Calculated properties

formula; system; theory; remark; intrinsic switching field from the maximum slope of the energy path, forward [MV/cm]; backward-switching intrinsic E_c, from the steepest gradient of the energy–polarization path [MV/cm]
polar orthorhombic (Pca21) HfO2 with In on 6.25% of the cation sites and compensating vacancies on 1.56% of the O sites; stress-free, one quasi-random Hf30In2O63 cell, uniform polarization reversal with the polar and spacer layers swapping roles; r²SCAN; "the same calculation in r2SCAN+rVV10 missed its lab check; another path to the same state is lower; real films switch at far lower fields"; 15.5; 14.2
polar orthorhombic (Pca21) ZrO2 with Sr on 3.12% of the cation sites and compensating vacancies on 1.56% of the O sites; (001) film at -1% biaxial strain, one quasi-random Zr31SrO63 cell, uniform polarization reversal with oxygen crossing the cation planes, through Pbcm; LDA; "the same calculation in r2SCAN+rVV10 missed its lab check; real films switch at far lower fields"; 16.0; 16.0
polar orthorhombic (Pca21) ZrO2 with Zn on 3.12% of the cation sites and compensating vacancies on 1.56% of the O sites; stress-free, one quasi-random Zr31ZnO63 cell, uniform polarization reversal with oxygen crossing the cation planes, through Pbcm; LDA; "the same calculation in r2SCAN+rVV10 missed its lab check; real films switch at far lower fields"; 14.1; 14.1
polar Pca2₁ phase of ZrO2 with 9.38 cat.% Ti; stress-free, one quasi-random Zr29Ti3O64 cell, uniform polarization reversal with the polar and spacer layers swapping roles; r²SCAN; "the same calculation in r2SCAN+rVV10 missed its lab check; another path to the same state is lower; real films switch at far lower fields"; 8.9; 9.0
polar orthorhombic (Pca21) ZrO2 with Ba on 3.12% of the cation sites and compensating vacancies on 1.56% of the O sites; (111) film at -1% biaxial strain, one quasi-random Zr31BaO63 cell, uniform polarization reversal with oxygen crossing the cation planes, through Pbcm; r2SCAN+rVV10; "this method missed its lab check; real films switch at far lower fields"; 14.7; 14.2
Pca2_1 HfO2:(Al,Gd) with 3.12% Al and 3.12% Gd on the cation sublattice and 1.56% charge-compensating V_O on the O sublattice; stress-free, one quasi-random Hf30AlGdO63 cell, uniform polarization reversal through the tetragonal structure; LDA; "the same calculation in r2SCAN+rVV10 missed its lab check; the tetragonal structure is distorted; real films switch at far lower fields"; 18.7; 15.9
polar Pca2₁ phase of Hf0.5Zr0.5O2 with 6.25 cat.% Ge; (001) film at 0% biaxial strain, one quasi-random Hf15Zr15Ge2O64 cell, uniform polarization reversal with oxygen crossing the cation planes, through Pbcm; r2SCAN+rVV10; "this method missed its lab check; real films switch at far lower fields"; 18.6; 18.5
polar Pca2₁ phase of ZrO2 with 6.25 cat.% Ce; (001) film at -3% biaxial strain, one quasi-random Zr30Ce2O64 cell, uniform polarization reversal through the tetragonal structure; LDA; "the same calculation in r2SCAN+rVV10 missed its lab check; real films switch at far lower fields"; 11.5; 11.4
Pca2_1 HfO2:(Gd,Ti) with 12.5% Gd and 6.25% Ti on the cation sublattice and 3.12% charge-compensating V_O on the O sublattice; stress-free, one quasi-random Hf26Gd4Ti2O62 cell, uniform polarization reversal with the polar and spacer layers swapping roles; r2SCAN+rVV10; "this method missed its lab check; the polar phase is strongly distorted; real films switch at far lower fields"; 15.1; 3.8
polar Pca2₁ phase of Hf0.5Zr0.5O2 with 6.25 cat.% Ce; (001) film at -3% biaxial strain, one quasi-random Hf15Zr15Ce2O64 cell, uniform polarization reversal with the polar and spacer layers swapping roles; PBEsol; "the same calculation in r2SCAN+rVV10 missed its lab check; real films switch at far lower fields"; 12.6; 12.4
polar orthorhombic (Pca21) HfO2 with Y on 6.25% of the cation sites and Ta on 6.25% of the cation sites; stress-free, one quasi-random Hf28Y2Ta2O64 cell, uniform polarization reversal through the tetragonal structure; r2SCAN+rVV10; "this method missed its lab check; real films switch at far lower fields"; 16.3; 17.1
polar Pca2₁ phase of HfO2 with 12.5 cat.% Ce; stress-free, one quasi-random Hf28Ce4O64 cell, uniform polarization reversal through the tetragonal structure; PBEsol; "the same calculation in r2SCAN+rVV10 missed its lab check; real films switch at far lower fields"; 13.8; 13.2
polar Pca2₁ phase of ZrO2 with 12.5 cat.% Sn; stress-free, one quasi-random Zr28Sn4O64 cell, uniform polarization reversal with the polar and spacer layers swapping roles; r²SCAN; "the same calculation in r2SCAN+rVV10 missed its lab check; another path to the same state is lower; real films switch at far lower fields"; 7.3; 7.6
polar orthorhombic (Pca21) HfO2 with Gd on 12.5% of the cation sites and compensating vacancies on 3.12% of the O sites; stress-free, one quasi-random Hf28Gd4O62 cell, uniform polarization reversal through the tetragonal structure; r²SCAN; "the same calculation in r2SCAN+rVV10 missed its lab check; real films switch at far lower fields"; 10.5; 2.7
wurtzite ZnO with Mg on 50% of the cation sites, with the dopants confined to every second basal plane; stress-free, Zn24Mg24O48 cell, uniform polarization reversal through the layered hexagonal structure; r²SCAN; "the same calculation in r2SCAN+rVV10 missed its lab check; real films switch at far lower fields"; 11.2; 11.2
polar Pca2₁ phase of ZrO2 with 6.25 cat.% Ge; stress-free, one quasi-random Zr30Ge2O64 cell, uniform polarization reversal with oxygen crossing the cation planes, through Pbcm; PBEsol; "the same calculation in r2SCAN+rVV10 missed its lab check; real films switch at far lower fields"; 16.5; 16.6
polar orthorhombic (Pca21) ZrO2; (111) film at -1% biaxial strain, uniform polarization reversal through the tetragonal structure; PBEsol; "the same calculation in r2SCAN+rVV10 missed its lab check; real films switch at far lower fields"; 10.3; 10.3
polar orthorhombic (Pca21) Hf0.5Zr0.5O2 with La on 6.25% of the cation sites and compensating vacancies on 1.56% of the O sites; (111) film at 0% biaxial strain, one quasi-random Hf15Zr15La2O63 cell, uniform polarization reversal through the tetragonal structure; r²SCAN; "the same calculation in r2SCAN+rVV10 missed its lab check; the tetragonal structure is distorted; real films switch at far lower fields"; 17.4; 10.2
Pca2_1 ZrO2:(Al,Ti) with 12.5% Al and 6.25% Ti on the cation sublattice and 3.12% charge-compensating V_O on the O sublattice; stress-free, one quasi-random Zr26Al4Ti2O62 cell, uniform polarization reversal with the polar and spacer layers swapping roles; r2SCAN+rVV10; "this method missed its lab check; real films switch at far lower fields"; 8.5; 7.0
La-doped wurtzite GaN with La on 16.7% of cation sites; (0001) film at -1% biaxial strain, one quasi-random Ga40La8N48 cell, uniform polarization reversal through the layered hexagonal structure; PBEsol; "the same calculation in r2SCAN+rVV10 missed its lab check; real films switch at far lower fields"; 43.7; 43.0
polar orthorhombic (Pca21) Hf0.5Zr0.5O2 with Bi on 18.8% of the cation sites and compensating vacancies on 4.69% of the O sites; stress-free, one quasi-random Hf13Zr13Bi6O61 cell, uniform polarization reversal with the polar and spacer layers swapping roles; r2SCAN+rVV10; "this method missed its lab check; includes an atom's hop to another site; real films switch at far lower fields"; 11.6; 6.6
ferroelectric orthorhombic phase of ZrO2 with 6.25% Si on cation sites, the dopants filling neighbouring cation layers perpendicular to [010] one after another; stress-free, Zr30Si2O64 cell, uniform polarization reversal with oxygen crossing the cation planes, through Pbcm; r2SCAN+rVV10; "this method missed its lab check; real films switch at far lower fields"; 21.9; 21.9
Pca2_1 Hf0.5Zr0.5O2:(La,Si) with 6.25% La and 3.12% Si on the cation sublattice and 1.56% charge-compensating V_O on the O sublattice; stress-free, one quasi-random Zr15Hf14La2SiO63 cell, uniform polarization reversal with oxygen crossing the cation planes, through Pbcm; r²SCAN; "the same calculation in r2SCAN+rVV10 missed its lab check; includes an atom's hop to another site; real films switch at far lower fields"; 17.4; 15.9
polar orthorhombic (Pca21) ZrO2 with Mo on 6.25% of the cation sites and compensating vacancies on 3.12% of the cation sites; stress-free, one quasi-random Zr29Mo2O64 cell, uniform polarization reversal with the polar and spacer layers swapping roles; r²SCAN; "the same calculation in r2SCAN+rVV10 missed its lab check; the saddle didn't fully converge; another path to the same state is lower; real films switch at far lower fields"; 10.1; 9.9
B-doped wurtzite AlN with B on 20.8% of cation sites; stress-free, one quasi-random Al38B10N48 cell, uniform polarization reversal through the layered hexagonal structure; r2SCAN+rVV10; "this method missed its lab check; real films switch at far lower fields"; 34.0; 33.3
polar orthorhombic (Pca21) ZrO2 with Y on 6.25% of the cation sites and compensating vacancies on 1.56% of the O sites; (001) film at -3% biaxial strain, one quasi-random Zr30Y2O63 cell, uniform polarization reversal with the polar and spacer layers swapping roles; PBEsol; "the same calculation in r2SCAN+rVV10 missed its lab check; real films switch at far lower fields"; 9.7; 7.7
polar Pca2₁ phase of HfO2 with 6.25 cat.% Ti; (111) film at -1% biaxial strain, one quasi-random Hf30Ti2O64 cell, uniform polarization reversal with the polar and spacer layers swapping roles; LDA; "the same calculation in r2SCAN+rVV10 missed its lab check; real films switch at far lower fields"; 14.4; 14.5
hexagonal wurtzite AlN; (0001) film at +2% biaxial strain, uniform polarization reversal through the layered hexagonal structure; PBEsol; "the same calculation in r2SCAN+rVV10 missed its lab check; real films switch at far lower fields"; 26.9; 26.7
B-doped wurtzite AlN with B on 4.17% of cation sites; (0001) film at +3% biaxial strain, one quasi-random Al46B2N48 cell, uniform polarization reversal through the layered hexagonal structure; r²SCAN; "the same calculation in r2SCAN+rVV10 missed its lab check; real films switch at far lower fields"; 26.4; 26.3
polar orthorhombic (Pca21) Hf0.5Zr0.5O2 with Sc on 6.25% of the cation sites and compensating vacancies on 1.56% of the O sites; (111) film at -1% biaxial strain, one quasi-random Hf15Zr15Sc2O63 cell, uniform polarization reversal through the tetragonal structure; r2SCAN+rVV10; "this method missed its lab check; real films switch at far lower fields"; 11.7; 10.8
polar orthorhombic (Pca21) Hf0.5Zr0.5O2 with V on 6.25% of the cation sites and N on 3.12% of the anion sites; stress-free, one quasi-random Hf15Zr15V2O62N2 cell, uniform polarization reversal with oxygen crossing the cation planes, through Pbcm; LDA; "the same calculation in r2SCAN+rVV10 missed its lab check; real films switch at far lower fields"; 15.9; 16.3
polar orthorhombic (Pca21) ZrO2 with Mg on 3.12% of the cation sites and compensating vacancies on 1.56% of the O sites; stress-free, one quasi-random Zr31MgO63 cell, uniform polarization reversal with oxygen crossing the cation planes, through Pbcm; r²SCAN; "the same calculation in r2SCAN+rVV10 missed its lab check; real films switch at far lower fields"; 14.3; 14.4